Simulation summary

When the reaction MoCl5 → MoCl4* + Cl* at a full inhibitor layer of butanal (bound by butanal → C4H7O* + ½ H2; 3.8 per nm²), less one molecule per cell, on bare Ru(0001) (1.57 nm² cell) is calculated with r2SCAN+rVV10 (remark: not checked against measurements; the inhibitors move aside, over an unknown barrier), the ΔE, separated reactants → adsorbed products is -4.31 eV.